Calculated properties

Task: estimate the PW6B95-D3(BJ)//ωB97X-D3(BJ) (ωB97X-V for some structures) result for the gas-phase ligand exchange MoCp(CO)2(NO) + Al(CH3)3 → Mo(CH3)(CO)2(NO) + Al(CH3)2Cp (remark: not checked against measurements; the saddle lies below the separated products).
Answer: activation enthalpy at 298 K (from separated reactants, singlet path) 183.7 kJ/mol

Q: What does CCSD(T)//ωB97X-D3(BJ) give for gas-phase protolytic ligand exchange between RhCl3 and HN(CH3)2 forming Rh(N(CH3)2)Cl2 and HCl (remark: the same calculation in ωB97M-V missed its lab check on activation energies; the saddle lies below the separated products; a ground state's spin is unsure; its basis overbinds saddles with such heavy atoms, so the barrier is probably too low)?
A: The activation enthalpy at 298 K (from separated reactants, triplet path) is -25.5 kJ/mol.